compound  space group  method  Poisson's ratio (Hill average)  longitudinal speed of sound in a polycrystal [km/s]  transverse speed of sound in a polycrystal [km/s]  elastic Debye temperature [K]  expt.
SnPtZr6  Pm-3  DFT (PBEsol)  0.310  4.782  2.510  305.9  -
Ta  Pm-3n  DFT (r2SCAN)  0.349  4.292  2.067  261.4  Ta (Im-3m): Poisson's ratio 0.35 (annealed), longitudinal speed of sound 4.1 km/s (polycrystal, 293 K), transverse speed of sound 2040 m/s (polycrystal); Ta (phase not stated): Debye temperature 240 K (low temperature limit)